Simulation summary

compound  case  method  remark  result
gaseous SnF2Cl⁺  cation of: chlorodifluorotin  ωB97M-V//ωB97X-D3(BJ)  -  spin multiplicity of the ground state 1
gaseous ZrCp(NH2)  name: amido(cyclopentadienyl)zirconium  ωB97M-V//ωB97X-D3(BJ)  -  spin multiplicity of the ground state 3
gaseous V(NMe2)2⁻  anion of: bis(dimethylamido)vanadium  ωB97M-V//ωB97X-D3(BJ)  a ground state's spin is unsure  spin multiplicity of the ground state 5
gaseous V(OH)4⁻  anion of: tetrahydroxovanadium  ωB97M-V//ωB97X-D3(BJ)  -  spin multiplicity of the ground state 3
gaseous InMe(NH2)⁻  anion of: amido(methyl)indium  ωB97M-V//ωB97X-D3(BJ)  a structure keeps a stray imaginary mode  spin multiplicity of the ground state 1
gaseous Mo(O)H2⁻  anion of: dihydridooxomolybdenum  ωB97M-V//ωB97X-D3(BJ)  a ground state's spin is unsure  spin multiplicity of the ground state 2
gaseous Mo(CO)(N2)  name: carbonyl(dinitrogen)molybdenum  ωB97M-V//ωB97X-D3(BJ)  a ground state's spin is unsure  spin multiplicity of the ground state 5
gaseous P(vinyl)  name: vinylphosphorus  ωB97M-V//ωB97X-D3(BJ)  -  spin multiplicity of the ground state 1
gaseous AuI⁺  cation of: gold monoiodide  ωB97M-V//ωB97X-D3(BJ)  -  spin multiplicity of the ground state 2
gaseous TeBr3⁺  cation of: tellurium tribromide  ωB97M-V//ωB97X-D3(BJ)  -  spin multiplicity of the ground state 1
gaseous Ru(CH2CHCH2)2  -  ωB97M-V//ωB97X-D3(BJ)  -  ground-state spin multiplicity 1
gaseous IrBr⁺  cation of: iridium monobromide  ωB97M-V//ωB97X-D3(BJ)  -  spin multiplicity of the ground state 4
gaseous HfCpH  name: (cyclopentadienyl)hydridohafnium  ωB97M-V//ωB97X-D3(BJ)  a ground state's spin is unsure; spin-contaminated; a structure keeps a stray imaginary mode  spin multiplicity of the ground state 1
gaseous FeH2(CO)2⁻  anion of: dicarbonyldihydridoiron  ωB97M-V//ωB97X-D3(BJ)  spin-contaminated  spin multiplicity of the ground state 2
gaseous IrF2Cl2⁻  anion of: dichlorodifluoroiridium  ωB97M-V//ωB97X-D3(BJ)  -  spin multiplicity of the ground state 3
gaseous ReS3⁺  cation of: rhenium trisulfide  ωB97M-V//ωB97X-D3(BJ)  -  spin multiplicity of the ground state 1
gaseous TiCpBr2⁺  cation of: dibromo(cyclopentadienyl)titanium  ωB97M-V//ωB97X-D3(BJ)  -  spin multiplicity of the ground state 1
gaseous IrOCl3⁻  anion of: trichlorooxoiridium  ωB97M-V//ωB97X-D3(BJ)  a ground state's spin is unsure  spin multiplicity of the ground state 2
gaseous In(Me-amd)  Me-amd: N,N'-dimethylacetamidinato  ωB97M-V//PBE0-D3(BJ)  -  ground-state spin multiplicity 1
gaseous Ru(C6H6)2⁻  rearranged, anion of: bis(benzene)ruthenium  ωB97M-V//ωB97X-D3(BJ)  the ion is at best metastable  spin multiplicity of the ground state 2
gaseous Ta(OH)⁺  cation of: hydroxotantalum  ωB97M-V//ωB97X-D3(BJ)  a ground state's spin is unsure  spin multiplicity of the ground state 4
gaseous Si(CH2)(CH3)2(OCH3)  -  ωB97M-V//ωB97X-D3(BJ)  -  ground-state spin multiplicity 2
gaseous CuH(hfac)⁻  anion of: (hexafluoroacetylacetonato)hydridocopper  ωB97M-V//ωB97X-D3(BJ)  -  spin multiplicity of the ground state 1
gaseous CBrI  name: bromoiodomethylene  ωB97M-V//ωB97X-D3(BJ)  -  spin multiplicity of the ground state 1
gaseous Mo(CO)4(N2)⁻  anion of: tetracarbonyl(dinitrogen)molybdenum  ωB97M-V//ωB97X-D3(BJ)  -  spin multiplicity of the ground state 2
gaseous ZrCpH⁺  cation of: (cyclopentadienyl)hydridozirconium  ωB97M-V//ωB97X-D3(BJ)  -  spin multiplicity of the ground state 2
gaseous YF2  -  ωB97M-V//PBE0-D3(BJ)  -  ground-state spin multiplicity 2
gaseous CBr2I⁺  cation of: dibromoiodomethyl radical  ωB97M-V//ωB97X-D3(BJ)  -  spin multiplicity of the ground state 1
gaseous W(NMe2)⁻  anion of: (dimethylamido)tungsten  ωB97M-V//ωB97X-D3(BJ)  -  spin multiplicity of the ground state 5
gaseous NbF2Cl2⁻  anion of: dichlorodifluoroniobium  ωB97M-V//ωB97X-D3(BJ)  a ground state's spin is unsure  spin multiplicity of the ground state 3
gaseous MnOF2⁺  cation of: difluorooxomanganese  ωB97M-V//ωB97X-D3(BJ)  spin-contaminated  spin multiplicity of the ground state 3
gaseous BiS⁻  anion of: bismuth monosulfide  ωB97M-V//ωB97X-D3(BJ)  -  spin multiplicity of the ground state 3